Computed values

RPBE on rescaled r²SCAN geometries predicts that the Mn_Cu–S_Cu defect pair in Cu (Fm-3m) (108-site supercell) (remark: the same calculation in r2SCAN missed its lab check on indium's pairs in Cu and Ag) has a binding energy of the lowest-energy configuration found (positive = attractive) of 0.114 eV.

PBEsol on rescaled r²SCAN geometries gives the Al_Mo + B_i defect complex in Mo (Im-3m) (108-site supercell) (remark: not checked against measurements; too high if a lone guest has a lower form; the interaction reaches far, so further shells and periodic images may matter) a binding energy of the lowest-energy configuration found (positive = attractive) of 0.342 eV.